{"compound": "CdMnS2", "space_group": "Cm", "method": "r2SCAN", "magnetization M [μ_B/atom]": 0.00}
{"compound": "CaMn₂O₅", "space_group": "Pmmn, no. 59", "system": "keeping the CaV₂O₅ lattice", "method": "r2SCAN", "magnetization M [μ_B/atom]": 0.75}
{"compound": "Mn₇In₂O₆", "space_group": "C2/m, no. 12", "method": "optPBE-vdW", "magnetization M [μ_B/atom]": 1.87}
{"compound": "Cs₂CrF₄", "space_group": "I4/mmm, no. 139", "method": "OFR2", "remark": "not the ground state", "magnetization M [μ_B/atom]": 0.00}
{"compound": "W₃VO₈", "space_group": "Pm, no. 6", "system": "keeping the Ti₃VO₈ lattice", "method": "r2SCAN", "magnetization M [μ_B/atom]": 0.07}
{"compound": "V2Ir5Mn", "space_group": "Amm2", "system": "on the lattice of Ta2Ir5Mn", "method": "vdW-DF-cx", "magnetization M [μ_B/atom]": 0.27}
{"compound": "MnFeCoNi", "space_group": "R3m, no. 160", "system": "+3% (0001) biaxial strain", "method": "r2SCAN", "magnetization M [μ_B/atom]": 2.14, "observed": "unstrained MnFeCoNi (fcc, Fm-3m): saturation moment per atom 0.19 μB (as-cast, not at 0 K)"}
{"compound": "Hf₂SnV₂S₁₀", "space_group": "P3̄m1, no. 164", "system": "keeping the Hf₂SnV₂Se₁₀ lattice", "method": "PBEsol", "magnetization M [μ_B/atom]": 0.14}